First-principles data

LAK + Landauer transport predicts that the W-decorated Σ5 (310)[001] symmetric tilt grain boundary in bcc Mo (taking the place of molybdenum atoms, 3.19 solute atoms per square nanometre) (remark: the same calculation in r2SCAN missed its lab check on pure metals' clean boundaries; the solute hardly binds there; the solute's site lies off the boundary plane; may not be converged) has a specific resistance added to the clean boundary's of 0.023 fΩ m², a specific resistance of 0.726 fΩ m², a mean electron reflection probability of 46.2 % and a Landauer conductance per area of 0.6369 ×10¹⁵ S/m².

r²SCAN+rVV10 with HSE06 band edges predicts that the point defect Na_i in arsenic triselenide (As2Se3) (C2/m) (chemical potentials referenced to the elemental phases) (remark: a lower state may be missing; not checked against measurements) has a formation energy with Fermi level in mid gap of -1.46 eV and a most stable charge with Fermi level in mid gap of 1 e.

optB88-vdW//rev-vdW-DF2 gives the fragmentation of surface-bound Al(N(CH3)2)2Br into the adsorbates Al(N(CH3)2)Br and N(CH3)2 on γ-TiAl(110) terminated by aluminum (remark: the same calculation in rev-vdW-DF2 missed its lab check) an activation barrier from the adsorbed reactant of 0.81 eV and an energy of the transition state relative to the gas-phase reactant of -2.09 eV.

DFT-r2SCAN predicts that an In atom (bonded to 5 O; 3.74 Å from the defect) at an O vacancy holding one H (charge -1; as H on metal; the missing O was bonded to 1 In and 2 Zn; nearest metals Zn at 1.9 Å, In at 2.2 Å, Zn at 2.4 Å, Ga at 3.0 Å and Zn at 3.5 Å) in amorphous InGaZnO4 (a-InGaZnO4) (remark: such values missed their lab check, which had only other elements; a learned potential made the glass; metals trap two of the electrons, and in HSE06 such forms are almost never as stable as charge +1) has a quadrupole coupling C_Q of ¹¹⁵In of 219 MHz and a field-gradient asymmetry η of 0.78.

r²SCAN+rVV10 gives one H2O molecule in non-crystalline Zr2Al2O7 (lowest-energy interstitial site of one cell, centre 1.93 Å from the nearest pristine host atom, shortest contact with the host H···O 1.76 Å, static configuration) (remark: a learned potential made the glass; for the intact gas, which may also react with the glass) a harmonic wavenumber of the guest with the glass held still (7th highest mode) of 400 cm-1, a harmonic wavenumber of the guest with the glass held still (8th highest mode) of 370 cm-1 and a harmonic wavenumber of the guest with the glass held still (9th highest mode) of 280 cm-1.

PBE0-D3(BJ)/SMD//B3LYP-D4 predicts that the ethylenediamine-mediated aqueous-phase reaction of H2O with the silicon cluster model Si(SiH3)F2-SiH3 that breaks the Si–Si bond (1 M etchant, 3 more waters treated explicitly, associative channel) (remark: this method missed its lab check) has a Gibbs energy barrier at 25 °C (largest rise from the reactants or any minimum reached first) of 34.0 kJ/mol and a log10 of the Eyring rate per bond in s⁻¹ (25 °C, 1 mol/L of etchant) of 6.8.

DFT-r2SCAN gives B on O's site in MgAl2O4 spinel (Fd-3m) (remark: the spin is unsure) a unpaired electrons (charge -2) of 1 and a unpaired electrons (charge -3) of 0.0.

r²SCAN+rVV10 predicts that the reaction H* + H* → H2(g) (recombinative desorption) at the two atoms of one dimer (Si-H and Si-H) on H-covered Si(001)-2×1, strained by +3.0% in its plane (2.51 nm² cell) (remark: this method missed its lab check on barriers) has an activation barrier of 2.67 eV and a reverse barrier (from the adsorbed products) of 0.53 eV.